Computed values

- CsVP2S7 (space group C2), neutral S vacancy (site 2 of 4), 33-atom cell, from the pure elements: r2SCAN+D3(BJ) (remark: doubtful: it includes the strain energy of another functional's geometry) formation energy 1.50 eV
- Ba2 Cu1 Ge3 (space group Fmmm, #69), neutral germanium vacancy (V_Ge) (site 1 of 2), 24-atom cell, from the pure elements: GGA-PBEsol formation energy 1.97 eV
- CdZn6Se7 (space group R3m), neutral Zn vacancy (site 3 of 6), 42-atom cell, from the pure elements: GGA-PBEsol formation energy 3.08 eV
- Ge3 Ni5 (space group P6₃/mcm, #193), neutral nickel vacancy (V_Ni) (5-fold site), 32-atom cell, Ni-rich: PET-OMat-S (machine-learned potential) formation energy 0.34 eV
- TiMo3Te8 (space group Pmm2), neutral Te vacancy (site 2 of 4), 24-atom cell, from the pure elements: PET-MAD-S 1.6 (machine-learned potential) (remark: doubtful: it includes the strain energy of another functional's geometry) formation energy 2.91 eV
- C1 Cr2 La1 Si2 (space group P4/mmm, #123), neutral oxygen interstitial defect (Oᵢ), 24-atom cell, from the pure elements: r²SCAN (remark: doubtful: the cells may be in different spin or electronic states, so their differences needn't come from the stated change) formation energy -3.05 eV
- Ba3 Fe2 O9 Sc1 (space group P3̄m1, #164), neutral oxygen vacancy (V_O) (next to 1 Fe), 30-atom cell, from the pure elements: r2SCAN+rVV10 formation energy 1.39 eV
- Cd2 Sn1 Te5 Zn2 (space group Cm, #8), neutral tellurium vacancy (V_Te) (next to 2 Zn), 30-atom cell, from the pure elements: PBEsol+D3 (remark: doubtful: it includes the strain energy of another functional's geometry) formation energy 1.49 eV
- Au3Ag2In4 (space group P3m1), neutral In-on-Ag antisite (10-fold site), 36-atom cell, from the pure elements: HSE (remark: doubtful: it includes the strain energy of another functional's geometry) formation energy -0.69 eV
- C4 Hf5 N1 (space group C2/m, #12), neutral hafnium vacancy (V_Hf) (next to 4 C and 2 N), 30-atom cell, from the pure elements: HSE (remark: doubtful: it includes the strain energy of another functional's geometry) formation energy 8.28 eV
- Mo3 S5 Se3 V1 (space group P3m1, #156), neutral antisite vanadium on the molybdenum sublattice (site 2 of 3), 36-atom cell, from the pure elements: rVV10 formation energy -0.01 eV
- Ga4 La3 Y1 (space group P4/mmm, #123), neutral lanthanum vacancy (V_La) (8-fold site), 32-atom cell, from the pure elements: r2SCAN+SOC (remark: doubtful: it includes the strain energy of another functional's geometry) formation energy 2.51 eV
- Ag9 Ga1 Zn2 (space group P4/mmm, #123), neutral antisite zinc on the silver sublattice (Zn_Ag) (site 4 of 4), 24-atom cell, from the pure elements: GGA-PBEsol formation energy -0.07 eV
- YMn8Fe4 (space group I4/mmm), neutral Mn vacancy (10-fold site), 26-atom cell, from the pure elements: PET-OMat-S (machine-learned potential) formation energy 1.69 eV
- Cu2Te (space group C2/m), neutral Te interstitial, 24-atom cell, Cu-rich: SG4 (remark: doubtful: it includes the strain energy of another functional's geometry) formation energy 1.61 eV
- Ti2Pd5 (space group P-1), neutral Pd vacancy (next to 8 Pd and 4 Ti), 28-atom cell, Pd-rich: r2SCAN+D3(BJ) (remark: doubtful: it includes the strain energy of another functional's geometry) formation energy 2.30 eV